Calculated properties

AlIr2O6 (space group P42/mnm), face: (1 1 0), rich: O by r2SCAN meta-GGA => E$_{surf}$ of the energetically preferred (110) termination in the O-rich limit 1.34 J m⁻²